First-principles data

compound & symmetry & case & theory & cell parameter a [Å] & unit-cell edge length c [Å] & density [g/cm^3] & average nearest-neighbor distance [Å] & minimum distance from Zn to its nearest neighbors [Å] & first-shell Zn bond distance (max.) [Å] \\
\hline
Zn8S5Se3 & P3m1 & -1% biaxial strain in the (0001) plane & r²SCAN & 3.841 & 25.59 & 4.676 & 2.350 & 2.321 & 2.453 \\